Simulation summary

Within LDA, the Vac<sub>Nb</sub><sup>0</sup> defect in Ti<sub>2</sub>NbN<sub>3</sub> [P-1] (24-atom supercell) is found to have an average outward displacement of the defect's nearest neighbors of 0.024 angstrom and a largest displacement of a host atom of 0.110 angstrom.
A neutral Al vacancy in Ba3Al2Si2 [Immm] (35-atom cell) was studied in PBEsol, where its average outward displacement of the defect's nearest neighbors equals 0.218 angstrom and its largest displacement of a host atom equals 0.253 angstrom.
Within r²SCAN, a neutral P vacancy (site 3 of 3) in Al2PAs [Cm] (36-atom cell) is found to have an average outward displacement of the defect's nearest neighbors of -0.185 angstrom and a largest displacement of a host atom of 0.354 angstrom.
The Vac<sub>Y</sub><sup>0</sup> defect (site 2 of 2) in Y<sub>2</sub>TaNbO<sub>8</sub> [C2] (24-atom supercell) was studied in PBEsol, where its average outward displacement of the defect's nearest neighbors equals 0.151 angstrom and its largest displacement of a host atom equals 0.280 angstrom.
Within r²SCAN, the Vac<sub>Zr</sub><sup>0</sup> defect in HfZrTiN<sub>3</sub> [P3m1] (24-atom supercell) is found to have an average outward displacement of the defect's nearest neighbors of 0.060 angstrom and a largest displacement of a host atom of 0.122 angstrom.
Within PBEsol, a neutral C vacancy in Nb3CN2 [P-6m2] (24-atom cell) is found to have an average outward displacement of the defect's nearest neighbors of 0.029 angstrom and a largest displacement of a host atom of 0.029 angstrom.
The Sn<sub>Pt</sub><sup>0</sup> defect in Sn<sub>2</sub>PtS<sub>6</sub> [P-3m1] (36-atom supercell) was studied in PBE+D3(BJ), where its average outward displacement of the defect's nearest neighbors equals 0.164 angstrom and its largest displacement of a host atom equals 0.165 angstrom.
Within PBEsol, the Vac<sub>Ga</sub><sup>0</sup> defect in corundum-type Ga<sub>2</sub>O<sub>3</sub> (40-atom supercell) is found to have an average outward displacement of the defect's nearest neighbors of 0.155 angstrom and a largest displacement of a host atom of 0.254 angstrom.
Within PBEsol, the Vac<sub>Ag</sub><sup>0</sup> defect in AuAgIn [F-43m] (24-atom supercell) is found to have an average outward displacement of the defect's nearest neighbors of -0.046 angstrom and a largest displacement of a host atom of 0.046 angstrom.
A neutral Nb vacancy (site 1 of 3) in TaNb3P4 [P1] (24-atom cell) was studied in PBEsol, where its average outward displacement of the defect's nearest neighbors equals -0.043 angstrom and its largest displacement of a host atom equals 0.078 angstrom.
The Vac<sub>Pb</sub><sup>0</sup> defect (next to 5 S and 1 Se) in ordered PbS<sub>0.8</sub>Se<sub>0.2</sub> [C2/m] (30-atom supercell) was studied in PBE, where its average outward displacement of the defect's nearest neighbors equals 0.148 angstrom and its largest displacement of a host atom equals 0.212 angstrom.
A neutral Mo-on-W antisite in WMoN2 [P63/mmc] (32-atom cell) was studied in PBEsol, where its average outward displacement of the defect's nearest neighbors equals 0.006 angstrom and its largest displacement of a host atom equals 0.010 angstrom.
Within PBE+D3(BJ), a neutral W vacancy in WVS4 [P-6m2] (24-atom cell) is found to have an average outward displacement of the defect's nearest neighbors of 0.003 angstrom and a largest displacement of a host atom of 0.066 angstrom.
Within PBEsol, the Vac<sub>Sn</sub><sup>0</sup> defect (site 3 of 3) in Hf<sub>2</sub>ZrSn<sub>3</sub>N<sub>8</sub> [P1] (28-atom supercell) is found to have an average outward displacement of the defect's nearest neighbors of 0.408 angstrom and a largest displacement of a host atom of 0.894 angstrom.
The Vac<sub>C</sub><sup>0</sup> defect in C [I4<sub>1</sub>/amd] (32-atom simulation cell, -1% equibiaxial strain parallel to (001)) was studied in PBEsol, where its average outward displacement of the defect's nearest neighbors equals 0.101 angstrom and its largest displacement of a host atom equals 0.102 angstrom.
Within PBEsol, a neutral Al-on-P antisite (site 3 of 8) in InGa2AlP4 [R3m] (48-atom cell) is found to have an average outward displacement of the defect's nearest neighbors of 0.071 angstrom and a largest displacement of a host atom of 0.267 angstrom.